Computed values

With r2SCAN+rVV10, we obtain for the reaction HfCp(NMe2)3 → C11H22HfN3* + H* (by C-H scission; HfCp(NMe2)3 = (cyclopentadienyl)tris(dimethylamido)hafnium) at a full inhibitor layer of butanal (bound by butanal → C4H7O* + ½ H2; 3.8 per nm²), less one molecule per cell, on Ru (0001), bare (supercell area of 1.57 nm²) a transition-state Bader charge of the reacting Ru atom of 0.08 e, a transition-state Bader charge of the reacting C atom of 0.23 e and a transition-state Bader charge of the reacting H atom of -0.06 e.